First-principles data

Within PBE, ordered Hf₀.₅Zr₀.₅O₂ (#14) (remark: doubtful: it includes the strain energy of another functional's geometry) is found to have a formation energy from the elements of -3.47 eV atom⁻¹.

Ni₃PtSiGe₃ (#6) was studied in MACE-MPA-0 (machine-learned potential), where its minimum optical phonon frequency ω_min at the Γ point (imaginary modes negative) equals 78.69 cm-1.

Within PBEsol, the strontium tin titanium oxide Sr₂SnTiO₆ (#25) is found to have a density of 5.748 g/cm³, an average nearest-neighbour interatomic distance of 2.097 Å, an a-axis length of 3.983 Å, a lattice parameter b of 7.929 Å and a lattice parameter c of 4.005 Å.

A 2D sheet of NiBrI was studied in HSE06, where its total magnetic moment per atom equals 0.67 μB/atom.